Q: What does DFT-r2SCAN give for Ag2Ge3 (P6_3/mmc) (remark: doubtful: it relaxed to a cell whose proportions differ from the given one's by over 8%)?
A: The softest optical mode frequency at q = 0 (negative if unstable) is 16.52 cm^-1.

Task: estimate the TPSSh result for C16H24Br4CuN2 (C2) (on the lattice of C16H24Cl4CuN2).
Answer: maximum site-projected spin moment 0.486 Bohr magnetons

Q: What does mBEEF give for Cd3Be2Se4Te (R3m) (uniaxial [0001] strain of +3%, laterally clamped)?
A: The computed band gap is 0.41 eV.

Task: estimate the DFT-PBEsol result for CaMnO3 (Cmcm).
Answer: conduction-band effective mass 1.35 mₑ

Q: What does DFT (LDA) give for Ga3B5N5As3 (P3m1)?
A: The near-Fermi-level density of states (DOS, window half-width ≈ 0.4 eV) is 0.277 states/eV per atom.

Task: estimate the DFT-r2SCAN result for Ca8Pd6CuAg (Fmm2) (biaxial ε_∥ = -1.5%, (100) plane).
Answer: near-Fermi-level density of states (DOS, window half-width ≈ 0.4 eV) 0.354 states/eV per atom, strain energy 3.169 meV per atom and avg. in-plane stress (+ = tension) -1.287 GPa

Q: What does CHGNet 0.3.0 (machine-learned potential) give for Mg2OS (Pmmn)?
A: The cell volume per atom is 14.2 A^3/atom.

Task: estimate the DFT-HSE06 result for ZnPbF6 (P-3).
Answer: computed band gap 2.72 eV